Computed values

Ga3Al5PAs7 in #6, -1.6% uniaxial deformation along [001]; GLLB-SC; theoretical smallest direct gap 1.780 eV
Mg6SeS2Te3 in P31m; GGA-PBEsol; theoretical smallest direct gap 1.531 eV
Ca4SnGeTe6 in C2/m; LDA; theoretical smallest direct gap 1.177 eV
Rb3Nb2S11 in #15, with the lattice vectors of K3Nb2S11; DSH; theoretical smallest direct gap 3.055 eV